Computed values

Crystal, Case, Functional, Remark, Result
clean (0001) surface of ruthenium, "C atom (bonded to 3 H and C; C-C 1.53 Å) of intact adsorbed AlEt3, coverage 0.99 per nm²", RPBE ΔSCF on r²SCAN+rVV10 geometries, "its lab check passed, but had no case like this; partly dissociated, with a bond stretched by over 18%", "core-level C 1s binding energy (from the Fermi level, calibrated to one measured line) 284.45 eV"
gaseous (diethylamino)silane (SiH3(NEt2)), "C atom (bonded to 2 H, N and C; one of 2 alike), isolated molecule", PBEsol ΔSCF on r²SCAN+rVV10 geometries, -, "core-level C 1s binding energy (from the vacuum level, calibrated to one measured line) 291.40 eV; core-level C 1s binding-energy shift (relative to C bonded to 4 H in gaseous CH4) 0.56 eV"